DFT results

With DFT-r2SCAN, we obtain for a neutral vacancy on the zinc sublattice in Zn2IrY3Mg3 (P31m, #157) (27-atom cell) an average DOS within approximately ±0.4 eV of the Fermi level of 0.836 states/eV per atom. With DFT-r2SCAN, we obtain for a neutral aluminum-on-silicon antisite defect in Al6CoSi2 (P31m, #157) (27-atom cell) an average DOS within approximately ±0.4 eV of the Fermi level of 0.242 states/eV per atom.